According to ωB97X-D3(BJ), the gas-phase chlorination of the Pt precursor MeCpPtMe3 by TiCl4 to MeCpPtMe2Cl, with Ti(CH3)Cl3 as coproduct has a S(TS) − S(separated reactants) at 298 K and 1 bar on the singlet spin surface of -197.8 J/(mol K) and a ZPE(TS) − ΣZPE(isolated reactants) for the singlet path of 2.6 kJ mol⁻¹.

At the r²SCAN level, substitutional Zn on an Hf site near the amorphous HfO2/amorphous InGaZnO4 interface (layer: amorphous HfO2, distance from interface 2: 0.5 Å, bonded atoms: 8 O) (remark: one site in one model; a metastable level in HSE06; the glass itself may hold the carrier; involves a charge at which the stack's own anions bond to each other; not converged with the cell's size; the same calculation in HSE06 missed its lab check) shows a thermodynamic transition level ε(0/-1) relative to the valence band maximum of amorphous InGaZnO4 of 0.80 eV.

According to PBEsol on rescaled r²SCAN geometries, the Ge–O complex, with Ge substituting for Si and O sitting off-center in the Ni vacancy, in NiSi in Pnma (MnP-type, 96-site supercell, pair separation 2.86 Å, lattice-site separation 2.39 Å, no common host neighbors, O coordinated by 3 Si) (remark: not checked against measurements; may include binding to the vacancy beside O) has a binding energy of the complex (positive if association is favoured) of 0.182 eV.

According to r²SCAN, interstitial B at the Al-terminated θ-CuAl2(001)/Ta-terminated WC-type TaN(0001) coincidence interface (1 solute per 1.08 nm², 3:15 surface unit cell match, twist angle 15°, TaN strain 0.1% and -3.7%) (remark: not checked against measurements; an idealized interface, with no sites tried inside the TaN; the fracture surfaces are metastable; may depend strongly on the coverage; the host has moments that may be an artifact; the conductor would break within itself first) has a free surface segregation energy, bulk CuAl2 interstitial site → CuAl2 fracture surface (negative when surface-bound) of -1.15 eV.

At the optB86b-vdW on r²SCAN geometries level, vacancy-mediated migration of Au in AlV2C in P63/mmc (substitutional on the Al site, paired with V_Al) (remark: not checked against measurements) shows a solute–vacancy binding energy (positive = attractive) of -0.01 eV.

According to r²SCAN with HSE06 band edges, a W substitutional on In in Al3InAs4 in P-43m (ordered phase of the alloy, optimal growth conditions for incorporation, chemical potentials of 0 eV (W) and -0.62 eV (In) relative to their elemental references) (remark: not checked against measurements) has an E_form (E_F at midgap) of 2.82 eV.

At the rev-vdW-DF2 level, SiH4 on C6H6-precovered (1.8 nm⁻²) Si-terminated tetragonal MoSi2(112) (surface cell area 1.65 nm²) shows a q_ads (Bader) of -0.02 e, a work function change upon adsorption, ΔΦ of 0.01 eV and a highest harmonic vibrational frequency of the adsorbate of 2166 1/cm.

At the PBEsol on HSE06 geometries level, a F–W defect pair (F_O–W_Hf) in ZrHfO4 in Pc (polar orthorhombic phase, Hf and Zr in alternate (001) planes, charge -1, spin 1, on the O site with 2 Hf and 1 Zr at a mean 2.11 Å, about C1 symmetry, nucleus: W with 5 O at 2.05 to 2.25 Å, 1 F at 2.32 Å and 1 Zr at 2.81 Å, part of the defect and with the most spin) (remark: transition-metal guests' couplings missed their lab check; much of the isotropic part may be the PAW potential's error; the PAW potential made test molecules' isotropic parts too large; the orbital term is left out, and may be large; the isotropic part lacks core polarization) shows an isotropic component of the ¹⁸³W hyperfine interaction of -81.4 MHz.

According to optB88-vdW//rev-vdW-DF2, HCHO* → HCO* + H* on Cp-precovered Mo(110) (2.3 Cp/nm²) (surface cell area 1.75 nm²) (remark: the same calculation in rev-vdW-DF2 missed its lab check on clean surfaces' barriers; the clean surface's cell may differ in width) has a ΔE_a,app (covered − clean), with gas-phase reference states of -0.03 eV.

At the LDA on r²SCAN+rVV10 geometries level, a freestanding HfO2 membrane with (100) faces and 6 cation layers, derived from the polar oIII polymorph (Pca2_1) (polar axis c, bare 1×2 supercell (51 Å²), 1 Nb_Hf and 1 N_O in the outermost cation layer) (remark: not checked against measurements; the doped film is only metastable) shows an E_sol(Nb), monoclinic NbON consumed, monoclinic HfO2 released of -0.191 eV per Nb and a Δ(E_vac,near − E_vac,far) on doping (faces near to and far from the dopants) of -0.26 eV.

At the RPBE//rev-vdW-DF2 level, the reaction ZrBr4(g) + 4 SiH4(g) → ZrSi2(s) + 2 SiBr2(g) + 8 H2(g) (remark: this method missed its lab check, putting depositions too far uphill) shows a reaction energy (electronic) of 3.37 eV, a Gibbs free energy change at 200 °C for gaseous reactants and products each at 1 bar of 0.34 eV, a Gibbs free energy change at 300 °C for gaseous reactants and products each at 1 bar of -0.23 eV and a Gibbs free energy change at 400 °C for gaseous reactants and products each at 1 bar of -0.81 eV.

According to LAK on r²SCAN geometries, Ge-substituted AlSb (F-43m, Al-site dopant fraction 6.25%, dopant concentration 1.1×10²¹ cm⁻³) (periodically repeated neutral impurity, at the pure host's r2SCAN+rVV10 lattice constants, SOC not included) (remark: not checked against measurements; a negative gap means that bands overlap) has a calculated energy gap between the highest occupied and lowest unoccupied bands of the doped cell on the k-point mesh of -0.222 eV.

At the HSE06 level, a Sc–W defect pair (Sc_Hf–W_Hf) in monoclinic HfO2 (charge +2, spin 1/2, about C1 symmetry, nucleus: Sc with 7 O at 2.09 to 2.30 Å, part of the defect, 2.18 Å from the atom with the most spin) shows a spin density integrated over the atom's Voronoi cell of -0.007 electrons, a spin-up minus spin-down s occupation in the atom's PAW sphere of -0.001 electrons, a local p-channel spin population (PAW-sphere projection) of -0.002 electrons and an atomic d spin population ρ_d (PAW sphere) of -0.007 electrons.

According to r²SCAN+rVV10 on rev-vdW-DF2 geometries, an ordered monolayer of the carboxylic acid C7H6O2 (R-COOH → RCOO* + ½ H2, R = phenyl) on adsorbate-free Ta(110) surface (2-molecule cell, 4.35 molecules/nm²) (remark: not checked against measurements; a carboxylate has bent over, and binds through its carbon too) has a grafting energy per molecule from the vapour onto the ungrafted surface (favourable when negative) of -4.03 eV.

According to r²SCAN with HSE06 band edges + a polaron self-interaction correction, a Cd substitutional on Y in YAG (Al5Y3O12) (growth conditions chosen to minimise the dopant's formation energy, chemical potentials of -1.42 eV (Cd) and -8.43 eV (Y) referenced to the elements) (remark: not checked against measurements) has a ΔE_f(q = 0) with the Fermi energy at the VBM of 1.63 eV.

According to HSE06 (partly with r²SCAN force constants) + T-matrix and Boltzmann transport, a Li substitutional on Si in 3C-SiC (charge state -1, 2 unpaired electrons, free-carrier scattering neglected, defect concentration 1 × 10²⁰ cm⁻³) (remark: the same calculation in r2SCAN missed its lab check on dopants that give free carriers; the defect's scattering is probably a little low; leaves out scattering by the defect's spin or reorientation; may not be converged in the phonon mesh; rough, as its electronic state depends on the k-points) has a phonon thermal conductivity at 200 K of 347 W/m·K, a phonon thermal conductivity at 400 K of 190 W/m·K and a phonon thermal conductivity at 600 K of 136 W/m·K.